DFT results

LDA (VWN) predicts that a two-dimensional (2D) nanosheet of FeBr2 (in-plane strain: +2%, biaxial) has a magnetization M of 1.33 Bohr magnetons per atom.
PBE predicts that Fe3Ni2 in P4/mmm has a magnetization M of 1.75 Bohr magnetons per atom. In the lab, Fe0.6Ni0.4 (alloy, Fm-3m) shows a saturation moment per atom of 1.82 μB.
PBEsol gives Mn2FePd9 in P4/mmm, No. 123 (lattice fixed to that of Mn2FeNi9) a magnetization M of 0.98 Bohr magnetons per atom.
PBEsol gives InMnF3 in R3m, No. 160 a magnetization M of 1.00 Bohr magnetons per atom.